DFT results

* Co₃FeB₄ (#6), manganese atom occupying a cobalt lattice site (Mn_Co) (site 1 of 3), 1 of 12 replaced: DFT (PBEsol) substitution energy 0.12 eV